First-principles data

- YSc2InN4 [I4/mmm]: DFT-PBEsol (remark: without LO-TO splitting) highest-frequency Γ mode without LO–TO splitting 538 cm⁻¹
- TiMoTe4 [Pmn21]: PBE+D3(BJ) mean density of states in a window of roughly ±0.4 eV centred on E_F 0.565 states/eV per atom
- hexagonal close-packed Ru, +1.5% biaxial strain in the (10-10) plane: EAM (force field) strain energy per atom 5.169 meV per atom, mean in-plane stress (negative in compression) 3.869 GPa
- RbLuSe2 [R-3m], +4.5% shear strain between [11-20] and [1-100]: HSE06@PBE theoretical direct band gap 3.306 eV